First-principles data

RbCaAl3Si5O16 (P-1) / r²SCAN+rVV10 / atomic volume: 13.8 Å^3/atom
RbLi3Sc2Sb2Te2 (R3m) / HSE06 / theoretical energy band gap: 0.98 eV
YTi3O6 (P-1) / r²SCAN / volumetric mass density: 4.47 g/cm³ / E_hull (compound itself excluded from the hull): 72 meV atom⁻¹ / E_coh per atom: 6.82 eV atom⁻¹
(10-12)-oriented Nd2HfN3 surface (P-3m1) / r²SCAN (remark: on (10−12), with the saddle 0.37 eV below the gas) / r2SCAN activation energy for NH3 dissociation from the gas phase: 0.00 eV
Th2Pd6B (Fm-3m) / r²SCAN / total magnetic moment per atom: 0.00 μ_B/atom
(110)-oriented La3CuO6 surface (P2/m) / r²SCAN+U / specific surface energy: 0.80 J/m^2
olivine-type Mg2SnS4 / r²SCAN / modulus of rigidity (G): 29 GPa / tensile modulus: 73 GPa
Hf3Se2 (I4/mmm) / optB86b-vdW / theoretical energy band gap: 0.00 eV
Mg2Al2Te2Se3 (P-3m1) / r²SCAN+rVV10 / atomic volume: 26.0 Å^3/atom
Se2S (C2) / r²SCAN+rVV10 / theoretical energy band gap: 1.45 eV
Cu2HgSnTe4 (Pnma) / r²SCAN+rVV10 / ⟨γ⟩_Wulff: 0.34 J/m^2 / area fraction of the dominant facet family in the Wulff shape: 38 % / flatness of the Wulff polyhedron: 1.12 / elongation of the Wulff shape: 1.1 / formation energy ΔE_f for a 5 nm crystallite: -0.048 eV atom⁻¹
(001)-oriented ZrTa2N surface (P4/nmm) / r²SCAN / specific surface energy: 1.90 J/m^2
KCu2AsS4 (P3121) / HSE06 / ΔE_f: -0.51 eV atom⁻¹
HfTiGe2AsTe (P4/nmm) / r²SCAN+rVV10 / ΔE_f: -0.70 eV atom⁻¹
Hf2ZrSe6 (P-3m1) / r²SCAN+D4 / theoretical energy band gap: 0.73 eV
LaBiMgTiO6 (R3), (01-15) surface / r²SCAN / specific surface energy: 1.16 J/m^2